r2SCAN run on YAgO2 (P63/mmc), (10-10) surface finished: IP = 5.30 eV
r2SCAN+rVV10 run on IrAsSe(010) surface (No. 29) finished: IP = 5.55 eV
r2SCAN run on OsSeS(110) surface (No. 31) finished: IP = 4.73 eV
r2SCAN run on SnMg6O8(100) surface (No. 212) finished: IP = 5.63 eV
r2SCAN run on TaAg3S4(100) surface (No. 215) finished: IP = 4.65 eV
r2SCAN+rVV10 run on BeZnTe2(010) surface (No. 33) finished: IP = 5.44 eV
r2SCAN run on PaCu2RbS4(010) surface (No. 40) finished: IP = 4.18 eV
r2SCAN run on Nd6O7Se2(01-13) surface (No. 164) (remark: 4f levels left out) finished: IP = 4.56 eV
r2SCAN run on WIn6O12(0001) surface (No. 148) finished: IP = 7.12 eV
r2SCAN run on aragonite-type praseodymium borate(011) surface (remark: 4f levels left out) finished: IP = 5.65 eV
r2SCAN+rVV10 run on Sn2ZnCdN4(010) surface (No. 31) finished: IP = 5.22 eV
r2SCAN run on HgCuSi3P5(001) surface (No. 5) finished: IP = 4.64 eV